compound; space group; system; theory; result
hexagonal MoNb3N4; P-6m2, hexagonal; neutral niobium vacancy (site 1 of 2), supercell size: 32 atoms; hybrid DFT (HSE06); density of states within about 0.4 eV of the Fermi level 0.362 states/eV per atom
(001)-oriented tetragonal IrHf2 surface; I4/mmm, tetragonal; 10.4 Å slab; DFT (LDA); work function 4.37 eV
Mg2RhGa; P63/mmc; Pb substituting for Ga, 1 in 8; HSE12; density of states within about 0.4 eV of the Fermi level 0.428 states/eV per atom
(11-20)-oriented rhombohedral BiKSeTe surface; R3m, rhombohedral; 8.7 Å slab; HISS+SOC; ionization potential 4.95 eV
SrRhNiGa2; I-4m2; -; PET-OMat-S (machine-learned potential); "elastic constant C44 41.74 GPa; Poisson's ratio (Hill average) 0.296; longitudinal speed of sound in a polycrystal 4.082 km/s; transverse speed of sound in a polycrystal 2.196 km/s; elastic Debye temperature 273.2 K"
tetragonal Al4PdIr3La2; P-4m2, tetragonal; neutral aluminum self-interstitial, supercell size: 40 atoms; DFT (r2SCAN); density of states within about 0.4 eV of the Fermi level 0.579 states/eV per atom
hexagonal Ti5Si3N; P63/mcm, hexagonal; -; DFT (r2SCAN); density of states within about 0.4 eV of the Fermi level 0.503 states/eV per atom
orthorhombic IrTiSi; Pnma, orthorhombic; -; hybrid DFT (HSE06); density of states within about 0.4 eV of the Fermi level 0.485 states/eV per atom
La2PdCu3Sn4; C222; Sb substituting for Sn (site 2 of 3), 1 in 12; DFT (r2SCAN); substitution energy -0.09 eV
(11-20)-oriented rhombohedral ZnAuMgBa surface; R3m, rhombohedral; 7.0 Å slab; DFT-PBEsol; calculated band gap 0.00 eV
(11-20)-oriented hexagonal AgCo3 surface; P-6m2, hexagonal; 3.9 Å slab; DFT-PBEsol; "mean distance to the nearest neighbour 2.361 Å; distance between the film's outermost nuclei 3.002 Å; shortest distance between two atoms 2.182 Å"
Cu2CoSnSe4; I-42m; Bi substituting for Sn, 1 in 4; DFT (r2SCAN); substitution energy 0.91 eV